| Compound | Symmetry | Case | Theory | Remark | E_f [eV] |
|---|---|---|---|---|---|
| Ir3Ru3V2 | Pm, monoclinic | neutral Ir monovacancy (site 2 of 3), 32-atom supercell, referenced to the pure elements | PBEsol | - | 3.3 |
| Cu6TaTe8V | P-4m2, tetragonal | neutral Cu monovacancy (site 1 of 3), 32-atom supercell, referenced to the pure elements | HSE06 | doubtful: it includes the strain energy of another functional's geometry | 1.4 |
| NiSi3Zr2 | Fmmm, orthorhombic | neutral Ni-on-Si antisite (site 2 of 2), 24-atom supercell, referenced to the pure elements | PBEsol | - | 0.4 |
| IMo3Se3 | R-3, rhombohedral | neutral I monovacancy, 28-atom supercell, referenced to the pure elements | PBEsol | - | 2.9 |
| C3N2Ti8 | C2/m, monoclinic | neutral C-on-N antisite, 26-atom supercell, referenced to the pure elements | HSE06 | doubtful: it includes the strain energy of another functional's geometry | 1.7 |
| CHf3N6Zr4 | P1, triclinic | neutral Zr monovacancy (site 2 of 4), 28-atom supercell, referenced to the pure elements | HSE06 | doubtful: it includes the strain energy of another functional's geometry | 4.0 |
| Ti4WAl2C3 | R3m | neutral Al-on-W antisite, 40-atom cell, from the pure elements | AM05 | doubtful: it includes the strain energy of another functional's geometry | 1.2 |
| Al3As3Ga5P5 | P1, triclinic | neutral Ga monovacancy (site 1 of 5), 32-atom supercell, referenced to the pure elements | r2SCAN | - | 3.2 |
| Mo2Ru5W | Fmm2, orthorhombic | neutral Ru-on-W antisite, 32-atom supercell, referenced to the pure elements | MACE-MPA-0 (machine-learned potential) | - | 0.1 |
| CrIr6Ti | P4/mmm, tetragonal | neutral Cr monovacancy, 32-atom supercell, referenced to the pure elements | r2SCAN+rVV10 | doubtful: it includes the strain energy of another functional's geometry | 3.3 |
| Ti8Ta2C5 | P-1 | neutral Ta vacancy, 30-atom cell, from the pure elements | vdW-DF2 | doubtful: it includes the strain energy of another functional's geometry | 2.8 |
| Al4As7In3 | Cm, monoclinic | neutral As monovacancy (site 5 of 7), 42-atom supercell, referenced to the pure elements | r2SCAN+rVV10 | doubtful | 2.8 |